Simulation summary

## trigonal Pb3Mn5V2O16 [P-3m1]
r2SCAN+U results
formation energy: -2.00 eV/atom

## orthorhombic CoNi2 [Immm]
DFT (r2SCAN) results
formation energy: -0.01 eV/atom

## orthorhombic BaTb2Se4 [Pnma]
DFT (r2SCAN) results
formation energy: -2.32 eV/atom

## tetragonal La2SnTe [I41/amd]
DFT (r2SCAN) results
formation energy: -1.44 eV/atom

## orthorhombic ScPtAl [Pnma]
DFT (r2SCAN) results
formation energy: -1.24 eV/atom

## orthorhombic AgCu2SbS4 [Pmn21]
r2SCANh results
formation energy: -0.29 eV/atom

## cubic Sc3PbC [Pm-3m]
r2SCAN+rVV10 results
formation energy: -0.83 eV/atom

## tetragonal Cu2BeSiTe4 [I-4]
r2SCAN+rVV10 results
formation energy: -0.19 eV/atom

## cubic Ba2NiUO6 [Fm-3m]
r2SCAN+U results
formation energy: -3.03 eV/atom

## cubic MgCr2Te4 [Fd-3m]
DFT (r2SCAN) results
formation energy: -0.62 eV/atom

## CrTi4N5 [I4/m]
DFT (r2SCAN) results
formation energy: -1.70 eV/atom

## tetragonal Ag2GaAlS4 [I-4]
r2SCAN+rVV10 results
formation energy: -0.76 eV/atom